Formula; Case; Method; Remark; Minimum Al–O bond length [Å]; Longest Al–O bond [Å]; Substrate–adsorbate bond distance d(Al–Cl) [Å]
clean α-Al2O3(0001) surface; "surface Al atom (bonded to 3 O, and to Cl of the adsorbate; 0.3 Å above the adsorbate-free surface's top heavy atom) beside intact adsorbed SiHCl3, surface coverage 0.73 nm⁻²"; r2SCAN+rVV10; "at best metastable, as a reacted form is lower; a bond of the surface opens"; 1.72; 1.73; 2.24